DFT results

Calculations on W at an interstitial site in gallium nitride (GaN) (charge +1, spin 1/2, about Cs symmetry, nucleus: Ga with 2 N at 1.87 to 1.89 Å and 1 W at 2.34 Å, 2.34 Å from the atom with the most spin, mean of 2 alike) with hybrid DFT (HSE06) (remark: the isotropic part lacks core polarization) yield a ⁶⁹Ga principal hyperfine coupling constant (smallest in magnitude) of 75.8 MHz, a middle principal value of A(⁶⁹Ga) by magnitude of 78.9 MHz and a ⁶⁹Ga A-tensor eigenvalue of largest magnitude of 122 MHz.